When a sheet of InGaSe2 in R3m (2 layers) is calculated with PBE+D3(BJ) (remark: doubtful), the electron affinity is 4.73 eV.
When a slab cut parallel to the (100) plane of Pd$_{3}$Pt$_{2}$ (film thickness ~8 Å, {211}-oriented with respect to the parent cubic axes) is calculated with PBE, the lattice constant a is 2.789 Å, the lattice constant b is 6.852 Å, the mean distance to the nearest neighbour is 2.709 Å and the height between the outermost atoms is 7.003 Å.
We ran PBEsol on the (100) MnLiAs surface in P4/nmm (9.6 Å thick) (remark: not the ground state) and found that its work function is 3.37 eV.
We ran PBE on Al1 Ga1 In4 N6 in Cm, #8 and found that its Vickers hardness (empirical estimate) is 10.13 GPa, its longitudinal speed of sound in a polycrystal is 6.063 km/s, its transverse speed of sound in a polycrystal is 3.288 km/s and its elastic Debye temperature is 450.2 K.
When the point defect v$_{Ir}^{0}$ in Ga$_{2}$IrLi in I4/mmm (biaxially strained by +1.5% in the (001) plane, cell of 32 atoms) is calculated with PBEsol, the mean outward shift of the defect site's first shell of neighbours is 0.018 Å and the largest shift of a host atom is 0.041 Å.
We ran PBE+D4 on a (100) film of InGaAs2 (about 12 Å thick ({11-20} on the underlying hexagonal axes), with P for the outermost As) and found that its electron affinity is 4.17 eV.
When the (100) surface of Fe2CoNi in I4/mmm (7.3 Å film) is calculated with PBE, the net magnetic moment is 2.01 μB per atom.
When a 2D form of Sn$_{4}$ZrHfS$_{12}$ is calculated with HSEsol, the calculated band gap is 1.82 eV.
We ran PBE on the point defect v$_{Li}^{0}$ in zabuyelite (Li$_{2}$CO$_{3}$) in C2/c (36-atom supercell, referenced to the pure elements) and found that its formation energy is 4.72 eV.
When TaZr$_{2}$ScO$_{8}$ in I$\bar{4}$ is calculated with SevenNet-l3i5+D3(BJ) (machine-learned potential), the formation energy is -3.27 eV per atom.
We ran PW91 on the (100) surface of Cr2PAs in Pmn21 (9.3 Å film) (remark: doubtful: it includes the strain energy of another functional's geometry) and found that its surface energy is 1.76 J/m².
When the (100) surface of β-tin-type InSb in I-4m2 (8.7 Å film) is calculated with PBEsol, the surface energy is 0.43 J/m².
When GeHf$_{2}$O$_{6}$ in C222 is calculated with PBEsol, the calculated band gap is 4.43 eV.
We ran PBE on ZrPbSeS$_{2}$ in Pm (remark: doubtful: it includes the strain energy of another functional's geometry) and found that its energy of mixing from PbZrS3 and PbZrSe3 in the R3m structure is -5.020 meV/atom.
We ran LAK on CaFe2As2 in Fmmm (remark: doubtful) and found that its calculated band gap is 0.00 eV.
When the (010) surface of Zn3SSeTe in Cm (8.2 Å film) is calculated with PBE+D3(BJ), the electron affinity is 3.67 eV.
When the point defect v$_{In}^{0}$ in InAgTe$_{2}$ in R3m (calculated in a cell of 28 atoms) is calculated with PBE, the mean outward shift of the defect site's first shell of neighbours is -0.161 Å and the largest shift of a host atom is 0.343 Å.
We ran HSE06@PBE on a slab cut parallel to the (001) plane of HfO$_{2}$ (roughly 8 Å in thickness, outermost Hf sites occupied by Zr) and found that its ionization potential is 6.29 eV.
When Pb$_{6}$S$_{3}$Se$_{2}$Te in C2/m is calculated with PET-MAD-S 1.6 (machine-learned potential), the volume is 29.3 Å³ per atom.
We ran PBEsol on the (11$\bar{2}$0) Sn$_{2}$CGe surface in R3m (3.9 Å thick) and found that its mean distance to the nearest neighbour is 2.214 Å, its distance between the film's outermost nuclei is 3.257 Å and its shortest distance between two atoms is 2.063 Å.
We ran revPBE+D3(BJ) on the (110) zinc-blende AlAs surface in F$\bar{4}$3m (8.0 Å thick) and found that its ionization potential is 5.27 eV. When AlAs (F-43m) is measured, the ionisation energy is 6 eV.
We ran PBE on the (001) FeSi-type OsSi surface in P2$_{1}$3 (4.7 Å thick) (remark: doubtful: it includes the strain energy of another functional's geometry) and found that its surface energy is 2.43 J/m².
We ran PBEsol on the (11$\bar{2}$0) delafossite CoPdO$_{2}$ surface (5.7 Å thick) (remark: doubtful: it includes the strain energy of another functional's geometry) and found that its surface energy is 1.75 J/m².
We ran PBE on a neutral Cu interstitial in SiO2 in Pna21 (24-atom cell, Si-rich) and found that its formation energy is 3.96 eV.